When the etch step (*O)2SiF2 + HF(g) → (*O)SiF3 + *OH (HF breaking the Si-O back bond; once the site has reacted with 1 HF) on OH-covered amorphous SiO2 (4.1 nm⁻²) (at a site where one Si atom starts bonded to F at 1.57, F at 1.58, O at 1.59, O at 1.61 Å, 1.45 nm² cell) is calculated with ωB97M-V//r²SCAN+rVV10 (remark: not checked against measurements; one patch of a glass that a learned potential made; one site of one small amorphous model; the surface is metastable, as it has a lower form), the adsorption energy of the unreacted molecule (negative = exothermic) is -0.60 eV and the energy change from the separated reactants to the product is -0.62 eV.
When Mn replacing N in Ta2N (tantalum heminitride) in P-31m (the lowest of the inequivalent sites) is calculated with r²SCAN, the net Bader charge of manganese is -1.42 e, the Mn magnetic moment is 0.0 Bohr magnetons, the relaxation volume is 12.9 Å³ and the closest Mn-Ta contact is 2.33 angstrom.
When the reaction HiPr-amd* → iPr-amd* + H* on Cu(111) (HiPr-amd: N,N'-diisopropylacetamidine, iPr-amd: N,N'-diisopropylacetamidinate) is calculated with harmonic transition-state theory on optB88-vdW//rev-vdW-DF2 (remark: the same calculation in rev-vdW-DF2 missed its lab check on barriers), the 200 °C forward rate constant, log10(k/s⁻¹) is 3.6, the 300 °C forward rate constant, log10(k/s⁻¹) is 5.2, the 400 °C forward rate constant, log10(k/s⁻¹) is 6.3, the log10 kb (s⁻¹ per site, unit coverages) at 300 °C is 6.6 and the log₁₀ of the surface reaction probability per collision from the gas phase at 300 °C is -2.7.
We ran LDA on Zn-doped wurtzite GaN with 12.5% cation substitution and compensating N vacancies on 4.17% of N sites (stress-free, one quasi-random Ga42Zn6N46 cell, lowest unconstrained path found for polarization reversal in 48 formula units) (remark: not checked against measurements) and found that its polarization switching barrier is 105.0 meV per formula unit.